Simulation summary

Compound & Symmetry & Case & expt. & Method & Remark & Result \\
\hline
Ba2AuAs & Fm-3m & - & - & WC & - & lowest optical phonon at the zone centre (negative if imaginary) 66.90 cm⁻¹ \\
cubic Hf$_{3}$SnC & Pm$\bar{3}$m & - & - & DFT (PBEsol) & - & volume 17.9 Å³ per atom \\
Cu2O & Pn-3m & - & band gap = 2.2 eV (cuprite) & HSE12s & - & calculated band gap 2.31 eV \\
monoclinic Ca$_{2}$Ga$_{3}$Al & Cm & - & - & PET-OMAD-S (machine-learned potential) & without LO-TO splitting & top optical phonon 287 cm⁻¹ \\
orthorhombic YZr$_{3}$ & Pmm2 & - & - & rMS-RPBEl & - & volume 25.4 Å³ per atom \\
NbPd2P2 & P-3m1 & - & - & DFT (r2SCAN) & - & calculated band gap 0.00 eV \\
Ba4Cu2AsP & P2/m & on the lattice of Ba4Au2AsP & - & vdW-DF-cx & - & calculated band gap 0.74 eV \\
monoclinic InAl$_{3}$As$_{2}$SbP & Pm & - & - & DFT (r2SCAN) & - & hole mass (harmonic mean over directions) 0.216 m_e \\
AsPO2F6 & P-1 & - & - & HSE06+D3(BJ) & without LO-TO splitting & top optical phonon 1232 cm⁻¹ \\
rhombohedral Ge$_{2}$Bi$_{2}$STe$_{4}$ & R3m & - & - & DFT (r2SCAN) & - & hole mass (harmonic mean over directions) 0.848 m_e \\
hexagonal TiPtSi & P6$_{3}$mc & - & - & PET-OMat-S (machine-learned potential) & without LO-TO splitting & top optical phonon 331 cm⁻¹ \\
MnNi2Al3 & P4/mmm & - & - & DFT (r2SCAN) & doubtful & lowest optical phonon at the zone centre (negative if imaginary) 149.3 cm⁻¹ \\